Simulation summary

r2SCAN+rVV10 gives layered hexagonal phase of Al$_{0.75}$Sc$_{0.25}$N with a lanthanum cation fraction of 16.7%, constrained to stay flat (clamped to the wurtzite phase's (0001) plane at +2% biaxial strain, one quasi-random Al28Sc12La8N48 cell) (remark: not checked against measurements) an energy relative to the wurtzite film of 221.2 meV per formula unit.
ωB97M-V//ωB97X-D3(BJ) predicts that formation of the F⁺ fragment ion from gaseous MoF$_{6}$⁺ by neutral loss of MoF$_{5}$ (remark: not checked against measurements) has a ΔE of dissociation at 0 K of 7.45 eV.
r2SCAN-D4//ωB97X-D3(BJ) predicts that gaseous CoH(NH2)(CO)2(NO) (remark: spin-contaminated; a species has a lower, rearranged form) has a singlet–triplet gap (E$_{T}$ − E$_{S}$) of 62.9 kJ/mol.
r2SCAN+rVV10 predicts that a Si dangling bond (backed by three Si, a model of the Pb1 centre) near the interface of SiO2 on Si(001) (0.6 Å into the Si from interface 2, total charge 0, reaction: Si-H + NH3 → Si-NH2 + H2) (remark: one path at one site in one model; an end point may not be fully relaxed; the path dips below its start; not checked against measurements) has an energy of the initial state with respect to a lone neutral passivated site and a free NH$_{3}$ molecule of 0.65 eV.
HSE06//r2SCAN+rVV10 gives the removal of one surface atom as GaCl3(g) on initially bare a-InGaZnO$_{4}$ after replacement of 6.0 O/nm² with Cl (2 Cl per O replaced) (1.16 nm² cell) (remark: not checked against measurements; a rebuilt layer, which a real surface needn't reach; an upper bound; one patch of a glass that a learned potential made) a removal energy of the most easily removed site found, with surface species providing any ligands of 0.07 eV.
r2SCAN+rVV10 gives one Ti atom on free-standing monolayer InSe with one Se vacancy in the upper face (where it lands from above) a QTAIM charge of Ti of 1.07 e, a Hirshfeld moment on Ti of 1.81 μ_B, a total magnetic moment of 2 μ_B, a d$_{min}$(Ti–Se) of 2.66 Å and a d$_{min}$(Ti–In) of 2.78 Å.
one-shot HSE06 on r2SCAN+rVV10 orbitals and geometries predicts that a (111)-cut slab of r-phase (R3) HfO$_{2}$ with 5 cationic layers and vacuum on both sides (indexed on a 5.1 × 5.1 × 5.1 Å cell, 1×2 cell, with 1 × (O²⁻ added on the positive face and O²⁻ taken off on the negative face) per 88 Å² cell, faces named by its polarization as cut) (remark: not checked against measurements; the film left that phase as it relaxed, and what it became depends on the search; the k-mesh can miss a band edge) has an ionization potential of the positively poled surface of 7.70 eV, an ionization energy of the negative polar surface of 7.68 eV, a depth of the conduction band minimum below the vacuum level of the positive polar face of 2.03 eV, an E$_{ea}$ (negatively polarised face) of 2.01 eV and a computed band gap (counting any surface states) of 5.7 eV.
r2SCAN meta-GGA gives an O vacancy near the interface of amorphous Al2O3 on amorphous In3GaZn2O8 (5.2 Å into the amorphous Al2O3 from interface 1, total charge +1, reaction: H in the O vacancy → the vacancy + H on a nearby anion) (remark: one path at one site in one model; only H's modes are counted; not checked against measurements) a ZPE correction to the forward barrier (H) of -0.040 eV, a ΔZPE of the forward barrier for D of -0.028 eV, a ΔZPE‡_rev (H) of -0.143 eV, a ΔE$_{ZPE}$,rev (D) of -0.101 eV, a reaction-energy shift from zero-point motion for ¹H of 0.103 eV and a ΔE$_{ZPE}$ (reaction, D) of 0.073 eV.